crystal & system & method & remark & electric quadrupole coupling constant C_Q of the O-17 nucleus [MHz] & EFG asymmetry parameter η \\
\hline
non-crystalline InGaZnO$_4$ & O atom (bonded to 1 In and 2 Ga; to 1 In and 3 Ga without the defect; 2.16 Å from the defect) at an O vacancy holding two H (charge +2; as one H on metal and a hydroxyl; the missing O was bonded to 2 Ga and 1 Zn; nearest metals Ga at 2.0 Å, Zn at 2.1 Å, Ga at 2.5 Å, Ga at 3.1 Å and In at 3.4 Å) & r2SCAN & such values missed their lab check; a learned potential made the glass & -3.26 & 0.70 \\